{"compound": "amorphous InGaZnO4 (cooled at 3 K/ps)", "system": "O atom (bonded to 1 In, 1 Ga and 2 Zn; 2.82 Å from the defect) at interstitial H (charge +1; as a hydroxyl; nearest metals Ga at 2.3 Å, Zn at 2.4 Å, Zn at 2.5 Å, Ga at 2.6 Å and Zn at 3.2 Å)", "method": "LAK on r²SCAN geometries", "remark": "such values missed their lab check; a learned potential made the glass", "quadrupole coupling C_Q of ¹⁷O [MHz]": 2.35}